Calculated properties

We ran r2SCAN with HSE06 band edges on a fluorine dopant on an oxygen site (FO) in Y$_3$ScO$_6$ in R$\bar{3}$ (Wyckoff position 18f (0.03, 0.21, 0.4)) and found that its PL FWHM (300 K, hole capture, initial charge 0) is 0.68 eV.

We ran r2SCAN meta-GGA on the (010) surface of Ca$_2$P$_2$S$_6$ in P2$_1$/c (terminated by a half-occupied layer of S over a half-occupied layer of S and CaP) and found that its outward relaxation of surface S atoms relative to the slab center is -0.04 Å.

We ran r2SCAN meta-GGA on the (100) surface of PtSnSe in Pca2$_1$ (terminated by SnSe over 2 Pt, from the bulk band edges) and found that its conduction band minimum below the vacuum level is 4.74 eV.

When an yttrium dopant on a strontium site (YSr) in SrLa$_2$O$_4$ in Fd$\bar{3}$m (in the growth limit that most favours this defect) is calculated with r2SCAN with HSE06 band edges (remark: further charges may be stable), the defect formation energy at the valence band maximum (q = +1) is -3.52 eV and the defect formation energy at the valence band maximum (q = -1) is 6.88 eV.

When La$_4$As$_3$ in R$\bar{3}$m is calculated with r2SCAN+rVV10, the magnetization M is 0.00 Bohr magnetons per atom.

When a dilute Sc solute in Zr4CuP in P4/mcc is calculated with r2SCAN meta-GGA (remark: it replaces Zr; with a chemical potential of -0.06 eV for the replaced atom), the heat of solution ΔH$_{sol}$ from the pure element is 0.14 eV.

We ran r2SCAN meta-GGA on a neutral missing copper atom (VCu) in YCu$_4$In in F$\bar{4}$3m (copper chemical potential at its upper limit) and found that its formation energy E$_f$ is 1.23 eV.

When TaSe$_2$ in P$\bar{3}$m1 is calculated with r2SCAN+rVV10, the theoretical energy band gap of an isolated layer is 0.00 eV.